Calculated properties

Task: estimate the PBEsol+U result for rhombohedral Sc2CrVO6 [R3].
Answer: longitudinal e_max 1.05 C/m2, longitudinal piezoelectric d constant maximised over direction 8.2 pC/N, largest piezoelectric shear constant d 17.0 pC/N, hydrostatic piezoelectric strain coefficient (magnitude) 2.7 pC/N, longitudinal g_max 47.8 mV m/N and largest squared electromechanical coupling coefficient for thickness vibration 2.8 %